According to transition-state theory on CCSD(T)//PBE0-D3(BJ), the gas-phase reaction P(OEt)3 + NH3 → P(NH2)(OEt)2 + EtOH (remark: not checked against measurements; the barrier from the reactants' complex may be much higher) has a base-10 logarithm of the per-molecule reaction rate in s⁻¹ at 200 °C and p(co-reactant) = 100 Pa of -21.8, a base-10 logarithm of the per-molecule reaction rate in s⁻¹ at 300 °C and p(co-reactant) = 100 Pa of -17.7 and a base-10 logarithm of the per-molecule reaction rate in s⁻¹ at 400 °C and p(co-reactant) = 100 Pa of -14.7.
According to transition-state theory on CCSD(T)//PBE0-D3(BJ), the gas-phase reaction AlEt2Cl + HF → AlEt2F + HCl (remark: not checked against measurements; the saddle lies below the separated products; the reactants first form a complex; the barrier from the reactants' complex may be much higher) has a base-10 logarithm of the per-molecule reaction rate in s⁻¹ at 200 °C and p(co-reactant) = 100 Pa of 5.8, a base-10 logarithm of the per-molecule reaction rate in s⁻¹ at 300 °C and p(co-reactant) = 100 Pa of 5.2 and a base-10 logarithm of the per-molecule reaction rate in s⁻¹ at 400 °C and p(co-reactant) = 100 Pa of 4.8.
According to transition-state theory on PBE0-D3(BJ), the gas-phase reaction AlH3 + H2S → AlH2(SH) + H2 (remark: not checked against measurements; the barrier from the reactants' complex may be much higher) has a base-10 logarithm of the per-molecule reaction rate in s⁻¹ at 200 °C and p(co-reactant) = 100 Pa of 5.5, a base-10 logarithm of the per-molecule reaction rate in s⁻¹ at 300 °C and p(co-reactant) = 100 Pa of 5.2 and a base-10 logarithm of the per-molecule reaction rate in s⁻¹ at 400 °C and p(co-reactant) = 100 Pa of 5.0.
At the transition-state theory on r²SCAN-D4//ωB97M-V level, the gas-phase reaction Se(OiPr)2 + NH3 → Se(NH2)(OiPr) + iPrOH (remark: not checked against measurements; the barrier from the reactants' complex may be much higher) shows a base-10 logarithm of the per-molecule reaction rate in s⁻¹ at 200 °C and p(co-reactant) = 100 Pa of -11.1, a base-10 logarithm of the per-molecule reaction rate in s⁻¹ at 300 °C and p(co-reactant) = 100 Pa of -8.8 and a base-10 logarithm of the per-molecule reaction rate in s⁻¹ at 400 °C and p(co-reactant) = 100 Pa of -7.1.
At the transition-state theory on ωB97M-V//PBE0-D3(BJ) level, the gas-phase reaction MoCpEt(CO)3 + NH3 → MoCp(NH2)(CO)3 + C2H6 (remark: not checked against measurements; the barrier from the reactants' complex may be much higher) shows a base-10 logarithm of the per-molecule reaction rate in s⁻¹ at 200 °C and p(co-reactant) = 100 Pa of -22.6, a base-10 logarithm of the per-molecule reaction rate in s⁻¹ at 300 °C and p(co-reactant) = 100 Pa of -18.1 and a base-10 logarithm of the per-molecule reaction rate in s⁻¹ at 400 °C and p(co-reactant) = 100 Pa of -15.0.
According to transition-state theory on ωB97M-V//PBE0-D3(BJ), the gas-phase reaction SiH2Me2 + H2O → SiH2Me(OH) + CH4 (remark: not checked against measurements; the barrier from the reactants' complex may be much higher) has a base-10 logarithm of the per-molecule reaction rate in s⁻¹ at 200 °C and p(co-reactant) = 100 Pa of -17.9, a base-10 logarithm of the per-molecule reaction rate in s⁻¹ at 300 °C and p(co-reactant) = 100 Pa of -14.3 and a base-10 logarithm of the per-molecule reaction rate in s⁻¹ at 400 °C and p(co-reactant) = 100 Pa of -11.8.
According to transition-state theory on ωB97M-V//PBE0-D3(BJ), the gas-phase reaction Zn(OtBu)2 + NH3 → Zn(NH2)(OtBu) + tBuOH (remark: not checked against measurements; the saddle lies below the separated products; the reactants first form a complex; the barrier from the reactants' complex may be much higher) has a base-10 logarithm of the per-molecule reaction rate in s⁻¹ at 200 °C and p(co-reactant) = 100 Pa of 2.1, a base-10 logarithm of the per-molecule reaction rate in s⁻¹ at 300 °C and p(co-reactant) = 100 Pa of 2.1 and a base-10 logarithm of the per-molecule reaction rate in s⁻¹ at 400 °C and p(co-reactant) = 100 Pa of 2.1.
According to transition-state theory on ωB97M(2)//PBE0-D3(BJ), the gas-phase reaction CoCp(chd) + H2 → CoH(chd) + CpH (chd: 1,3-cyclohexadiene) (remark: not checked against measurements; the saddle lies below the separated products; far from the other functionals; the products need a change of spin; oxidative addition wasn't searched) has a base-10 logarithm of the per-molecule reaction rate in s⁻¹ at 200 °C and p(co-reactant) = 100 Pa of -32.5, a base-10 logarithm of the per-molecule reaction rate in s⁻¹ at 300 °C and p(co-reactant) = 100 Pa of -25.0 and a base-10 logarithm of the per-molecule reaction rate in s⁻¹ at 400 °C and p(co-reactant) = 100 Pa of -19.7.
According to transition-state theory on CCSD(T)//PBE0-D3(BJ), the gas-phase reaction FeCp2 + H2O → FeCp(OH) + CpH (remark: not checked against measurements; a large T1 diagnostic; the products need a change of spin; the barrier from the reactants' complex may be much higher) has a base-10 logarithm of the per-molecule reaction rate in s⁻¹ at 200 °C and p(co-reactant) = 100 Pa of -23.9, a base-10 logarithm of the per-molecule reaction rate in s⁻¹ at 300 °C and p(co-reactant) = 100 Pa of -19.0 and a base-10 logarithm of the per-molecule reaction rate in s⁻¹ at 400 °C and p(co-reactant) = 100 Pa of -15.5.
According to transition-state theory on PBE0-D3(BJ), the gas-phase reaction SiMe2Cl2 + H2O → SiMe2Cl(OH) + HCl (remark: not checked against measurements; the barrier from the reactants' complex may be much higher) has a base-10 logarithm of the per-molecule reaction rate in s⁻¹ at 200 °C and p(co-reactant) = 100 Pa of -4.6, a base-10 logarithm of the per-molecule reaction rate in s⁻¹ at 300 °C and p(co-reactant) = 100 Pa of -3.4 and a base-10 logarithm of the per-molecule reaction rate in s⁻¹ at 400 °C and p(co-reactant) = 100 Pa of -2.5.
According to transition-state theory on ωB97M(2)//PBE0-D3(BJ), the gas-phase reaction B(OtBu)3 + H2S → B(OtBu)2(SH) + tBuOH (remark: not checked against measurements; the barrier from the reactants' complex may be much higher) has a base-10 logarithm of the per-molecule reaction rate in s⁻¹ at 200 °C and p(co-reactant) = 100 Pa of -11.6, a base-10 logarithm of the per-molecule reaction rate in s⁻¹ at 300 °C and p(co-reactant) = 100 Pa of -9.2 and a base-10 logarithm of the per-molecule reaction rate in s⁻¹ at 400 °C and p(co-reactant) = 100 Pa of -7.5.
At the transition-state theory on ωB97M-V//PBE0-D3(BJ) level, the gas-phase reaction ZrCp2Me2 + NH3 → ZrCp2Me(NH2) + CH4 (remark: not checked against measurements; the barrier from the reactants' complex may be much higher) shows a base-10 logarithm of the per-molecule reaction rate in s⁻¹ at 200 °C and p(co-reactant) = 100 Pa of -6.5, a base-10 logarithm of the per-molecule reaction rate in s⁻¹ at 300 °C and p(co-reactant) = 100 Pa of -5.0 and a base-10 logarithm of the per-molecule reaction rate in s⁻¹ at 400 °C and p(co-reactant) = 100 Pa of -4.0.